Task: estimate the DFT-r2SCAN result for NiOsSb<sub>4</sub> (nickel osmium antimonide) (P2<sub>1</sub>/c, monoclinic).
Answer: net magnetic moment 0.00 μB per atom